Calculated properties

Calculations on In2GaAlO6 (Cm) (+1% biaxial strain in the (010) plane) with GGA-PBEsol yield an energy relative to the unstrained cell of 1.850 meV/atom and a mean in-plane stress, positive in tension of 2.819 GPa.